We ran r²SCAN+U on Zn2FeV3O11 (P-1) and found that its B0 is 133 GPa.
We ran r²SCAN on La27Pt17Ge (P1) and found that its formation enthalpy is -1.03 eV/atom.
When CdC6O4N2H2 (P21/c) is calculated with r²SCAN+rVV10, the B0 is 28 GPa.
When WGe2 (Pnma) is calculated with r²SCAN, the B0 is 185 GPa.
When ScIn (P4/mmm) is calculated with r²SCAN, the formation enthalpy is -0.56 eV/atom.
We ran r²SCAN on M-fergusonite praseodymium niobate and found that its ρ is 6.01 g/cc and its energy relative to competing phases is -98 meV atom⁻¹.
We ran r²SCAN+rVV10 on MgHg7Cd24Se32 (P-43m) and found that its net spin moment is 0.00 μ_B/atom.
We ran r²SCAN+U on the (10-1) surface of CaV3O8 (P21/m) and found that its E_surf is 0.46 J m-2.